Task: estimate the DFT (r2SCAN) result for the (111) cubic rubidium sulphide surface (9.0 Å thick).
Answer: ionisation energy 3.00 eV

Task: estimate the DFT (PBEsol) result for a neutral Ca vacancy (V(Ca)) in SrCaF4 (strontium calcium fluoride) (P4/mmm) (supercell size: 48 atoms, reference: pure elements).
Answer: defect formation energy 13.80 eV

Q: What does MS2 give for the (010) surface of W2GeSi3 (Amm2) (9.2 Å film)?
A: The DOS within ~0.2 eV of EF is 0.529 states/eV per atom.

Task: estimate the DFT (r2SCAN) result for a S-for-Ge substitution (S(Ge)) in SiGe (Imm2) (site fraction 1/16).
Answer: theoretical largest spacing between adjacent energy levels near the Fermi level 0.291 eV and theoretical E_gap (HOMO-LUMO) 0.291 eV
Measurements on Si0.5Ge0.5 (alloy, amorphous) find an optical gap of 1.45 eV (film, hydrogenated a-Si,Ge:H, about 50 at.% Ge, glow discharge, Tauc plot).

Task: estimate the SevenNet-0 (machine-learned potential) result for magnesium arsenide (Mg3As2) (Pn-3m).
Answer: E_form -0.50 eV per atom
In the lab, Mg3As2 (phase not stated) shows a formation enthalpy of -440 kJ/mol (298 K, Knudsen effusion mass spectrometry).

Q: What does DFT (PBEsol) give for the (110) intermetallic BaMg2Tl surface (Fm-3m) (10.8 Å thick)?
A: The E_vac − EF is 2.41 eV.

Q: What does DFT (LDA) give for a H-for-O substitution (H(O)) (site 2 of 3) in GeSi2O6 (C2) (x_H = 16.7%)?
A: The cell spin magnetic moment is 1 μ_B and the max. atomic spin moment ms is 0.208 μ_B.

Task: estimate the MACE-MPA-0+D3(BJ) (machine-learned potential) result for neutral interstitial S (S(i)) in Cd5S2SeTe2 (Cm) (supercell size: 30 atoms, reference: pure elements).
Answer: defect formation energy 0.83 eV

Q: What does DFT (PBEsol) give for the (11-20) surface of TaMoC2 (P-6m2) (4.4 Å film)?
A: The γ_surf is 3.36 J/m².

Task: estimate the DFT (PBE) result for a (010) surface slab of iron diantimonide (FeSb2) (approximately 10 Å thick).
Answer: E_vac − EF 4.67 eV

Task: estimate the PBE0@PBE result for a neutral O vacancy (V(O)) (site 4 of 4) in Mg5ZnO6 (magnesium zinc oxide) (Cmmm) (24-site supercell).
Answer: theoretical largest spacing between adjacent energy levels near the Fermi level 3.293 eV and theoretical E_gap (HOMO-LUMO) 3.293 eV

Task: estimate the DFT (PBEsol) result for the (10-10) intermetallic Ti2Ga surface (P63/mmc) (3.9 Å thick).
Answer: E_vac − EF 4.02 eV

Q: What does PBE+D3(BJ) give for the (001) surface of CsBSe3 (P21/c) (6.1 Å film) (remark: doubtful: it includes the strain energy of another functional's geometry)?
A: The γ_surf is 0.34 J/m².

Task: estimate the PBEsol0 result for GeSi5 (P2/m).
Answer: theoretical band gap 1.73 eV

Task: estimate the MACE-MPA-0+D3(BJ) (machine-learned potential) result for Th2Se3S3 (Pm).
Answer: VRH shear modulus G 12.67 GPa, polycrystalline Young's modulus (Hill) 33.23 GPa, frequency of the highest optical mode at Γ in the computed cell 352.5 cm-1 and Poisson's ratio (Hill) 0.312

Q: What does WC give for the (110) surface of L10 FeNi (P4/mmm) (8.7 Å film) (remark: doubtful: it includes the strain energy of another functional's geometry)?
A: The γ_surf is 2.75 J/m².

Task: estimate the DFT (PBE) result for the (010) intermetallic AgCuAl surface (Imm2) (6.3 Å thick).
Answer: DOS within ~0.2 eV of EF 0.305 states/eV per atom

Task: estimate the DFT (r2SCAN) result for the (110) surface of Hf6C5 (C2/m) (4.7 Å film).
Answer: E_vac − EF 3.10 eV

Q: What does DFT (PBEsol) give for the (010) face of MnVP2 (manganese vanadium phosphide) (Pmn21) (15.8 Å thick) (remark: doubtful)?
A: The mean distance to the closest neighbouring atom is 2.301 Å, the vertical distance between the film's topmost and bottommost nuclei is 14.81 Å and the minimum interatomic distance is 2.285 Å.

Q: What does GFN1-xTB (tight binding) give for Sn2GeSi (P-4m2)?
A: The bulk modulus B0 is 66 GPa.

Q: What does PET-OMat-S (machine-learned potential) give for Sn5Si2Ge3 (R3m)?
A: The E_form is 0.14 eV per atom.

Q: What does DFT (PBEsol) give for CdZn2S2Se (P3m1)?
A: The unit cell dimension a is 3.958 Å and the unit-cell parameter c is 9.768 Å.

Task: estimate the PBE0+D3(BJ)-ATM result for K2Na3Br5 (potassium sodium bromide) (I4/mmm).
Answer: theoretical largest spacing between adjacent energy levels near the Fermi level 5.983 eV and theoretical E_gap (HOMO-LUMO) 5.983 eV

Task: estimate the DFT (PBE) result for a Bi-for-Zr substitution (Bi(Zr)) in ZrTi3N4 (zirconium titanium nitride) (Cmmm) (site fraction 1/4).
Answer: ΔE_sub 8.26 eV